Calculated properties

Compound, Symmetry, Method, Remark, Bulk modulus [GPa]
Sn₂La₄Ca₂ON, I4/mmm, GGA-PBEsol, -, 71
ZnAuZrMg, F4̄3m, PBEsol+SOC, -, 113
Ga₂CuNi, I4̄m2, GGA-PBEsol, -, 145
ZnPt₂MgBa, I4̄m2, PET-MAD-S 1.6 (machine-learned potential), -, 74
palladium(IV) oxide, P3̄m1, DFT-LDA, doubtful: it relaxed to a cell whose proportions differ from the given one's by over 8%, 86
Co₄MoTi₅, P4/mmm, GGA-PBEsol, -, 191
Hf3ScTi4P4, I4mm, MACE-MPA-0 (machine-learned potential), -, 164
Cu₇V, Fm3̄m, PET-OMat-S (machine-learned potential), -, 128
AlTi₂NbB, P4/mmm, PET-MAD-S 1.6 (machine-learned potential), -, 147
ZnMgSr₂N, P4/mmm, HSE, -, 44
Sn₂Ge₂STe₂Se, Pm, rVV10, -, 26
Ru₃HfTaTi, P3m1, GGA-PBEsol, -, 239
PdRb₂F₆, P3̄m1, GGA-PBEsol, -, 23
SnSrF₆, Fm3̄m, GGA-PBEsol, -, 56
GaAuO₂, R3̄m, MACE-MPA-0 (machine-learned potential), -, 132
AgYSr₂F₈, I4/mmm, GGA-PBEsol, -, 78
In₃Cu₂, P3̄m1, BEEF-vdW, -, 49
Ru₂NbTa, P4/mmm, GGA-PBEsol, -, 256
TlAgGeCl₆, P312, GGA-PBEsol, -, 19
Ru6Zn4SiGe, C2/m, SevenNet-l3i5 (machine-learned potential), -, 193
Mg3HfZr2Ir3In3, Imm2, GGA-PBEsol, -, 143
Ag3Tl3Te4Se2, C2/m, PET-MAD-S 1.6 (machine-learned potential), -, 46
ZnLiHf, P6̄m2, PET-OMat-S (machine-learned potential), -, 67
IrTaZr₂, P4₂/mmc, GGA-PBEsol, -, 185